At the PET-MAD-S 1.6 (machine-learned potential) level, the tin antimonide SnSb3 (space group R-3m, No. 166) shows a formation energy of 0.01 eV per atom.
According to DD-r2SCANH, Al_Ga in GaB4As5 (space group Cm, No. 8) (1 of 5 replaced) has a calculated widest gap near the Fermi level of 1.133 eV and a calculated gap between filled and empty levels of 1.133 eV.
At the r²SCAN level, Hf5TiRh8In2 intermetallic (space group P2/m, No. 10) shows a density of 12.28 g/cm³, a mean distance to the nearest neighbour of 2.673 Å, a lattice constant a of 7.880 Å, a lattice constant b of 4.540 Å, a lattice constant c of 7.994 Å and a β of the conventional cell of 109.5 °.
According to GGA-PBEsol, the barium magnesium bismuth hydride BaMgBiH (space group P3m1, No. 156) (remark: without LO-TO splitting) has a highest zone-center phonon frequency of 975 cm⁻¹.
At the HSE level, a neutral Mg-on-Y antisite in Mg3Y3Au2Cu (space group P31m) (27-atom cell) shows a density of states within about 0.4 eV of the Fermi level of 0.619 states/eV per atom.
At the LDA level, the (001) surface of AgCu (space group Cmmm) (9.6 Å film) shows a work function of 4.30 eV.
At the r2SCAN50 level, Bi3GaS3Se3 (space group Pm, No. 6) shows a calculated band gap of 3.27 eV.
According to BLYP, CoAuSn4 (space group P4/mmm) has a density of states within about 0.4 eV of the Fermi level of 0.645 states/eV per atom.
At the TM level, CdAl4As4Se (space group Cm, No. 8) shows a hole mass (harmonic mean over directions) of 0.293 m_e and a median energy of the optical transitions of 4.545 eV.
At the OFR2 level, a neutral Pd-on-Y antisite in YScPd2 (space group Fm-3m) (32-atom cell, from the pure elements) (remark: doubtful: it includes the strain energy of another functional's geometry) shows a formation energy of 0.97 eV.
According to r²SCAN, CaMgAu4In2 (space group R-3m) has a calculated band gap of 0.00 eV.
According to LDA, Co7Cu intermetallic (space group Imm2, No. 44) has a density of states within about 0.2 eV of the Fermi level of 1.011 states/eV per atom, a spin polarisation near the Fermi level of -65.28 % and a largest spin moment on one atom of 1.575 μB.
At the HSE level, α-lead dioxide (space group Pbcn, No. 60) shows a calculated widest gap near the Fermi level of 0.392 eV and a calculated gap between filled and empty levels of 0.392 eV. In experiments on PbO2 (β, P42/mnm), the optical gap is 1.7 eV.
At the HSE06+D3 level, a sheet of Ga2TeSe (space group P63mc) (1 layer) (remark: doubtful) shows an ionization potential of 5.94 eV.
At the HSE12 level, Ga6N2PAs3 (space group P1) shows a density of states within about 0.4 eV of the Fermi level of 0.024 states/eV per atom.
According to r²SCAN, Ti_Bi in lanthanum bismuth aluminum oxide LaBiAl2O6 (space group Imm2, No. 44) (1 of 4 replaced) has a net spin moment of the cell of 1 μB and a largest spin moment on one atom of 0.738 μB.